Computed values

| Compound | Space group | Theory | Result |
|---|---|---|---|
| HfGeS4 | Cmc21 | r2SCAN+rVV10 | zz component of the Hf electric-field-gradient tensor in its principal axis system -4.08 ×10²¹ V/m²; η of the EFG at Hf 0.92; magnitude of the Hf quadrupole coupling constant 333 MHz; frequency of the uppermost Hf NQR line 64.8 MHz; zz component of the Ge electric-field-gradient tensor in its principal axis system -15.1 ×10²¹ V/m²; η of the EFG at Ge 0.14 |
| La10Si8N3 | P-62m | r2SCAN | zz component of the N electric-field-gradient tensor in its principal axis system -2.07 ×10²¹ V/m²; η of the EFG at N 0.18; magnitude of the N quadrupole coupling constant 1.02 MHz; frequency of the uppermost N NQR line 0.814 MHz |
| AgYTeS | #4 | r2SCAN+rVV10 | zz component of the S electric-field-gradient tensor in its principal axis system 4.95 ×10²¹ V/m²; η of the EFG at S 0.36; magnitude of the S quadrupole coupling constant 8.31 MHz; frequency of the uppermost S NQR line 4.24 MHz |
| FeCoSbO6 | #163 | r2SCAN+U | zz component of the Co electric-field-gradient tensor in its principal axis system 12.9 ×10²¹ V/m²; η of the EFG at Co 0.00; magnitude of the Co quadrupole coupling constant 131 MHz; frequency of the uppermost Co NQR line 28.0 MHz; zz component of the Fe electric-field-gradient tensor in its principal axis system -1.40 ×10²¹ V/m²; η of the EFG at Fe 0.00 |